Compound	Space group	Functional	Remark	Calculated bandgap [eV]
Na4SiO4	P-1	r²SCAN	-	3.98
Ho-Ir-Ga compound Ho$_3$Ir$_3$Ga$_8$	Immm	r²SCAN	4f levels left out	0.00
Ba-Zn compound Ba$_2$Zn	I4/mmm	r²SCAN	-	0.00
Ca3Mg2Sb2Te2	R-3m	HSE	-	1.64
Lu$_3$CSb	Pm-3m	r²SCAN	-	0.00
Sr(SCN)2	C2/c	r²SCAN	-	4.24
Sr2SnSe3	Imm2	HSE	-	2.30
CsKMg$_2$F$_6$ (cesium potassium magnesium fluoride)	P-6m2	HSE	-	8.75
beta-CsPbBr$_3$	-	HSE	-	2.38
LiOH	P4/nmm	DD-r2SCANH	-	9.10
Ba$_2$MgC$_6$O$_6$N$_6$	R-3	r²SCAN	-	4.75
Sr4SbCl5	Immm	HSE	-	2.01
Li$_2$SrO$_2$ (lithium strontium oxide)	Pnma	r²SCAN	-	4.74
BaAg$_2$Ge$_2$ (barium silver germanide)	I4/mmm	GGA-PBE	-	0.00
RaAuAs	Cmcm	HSE	-	0.39
Th$_3$O$_2$N$_2$Se	R-3m	HSE	-	3.07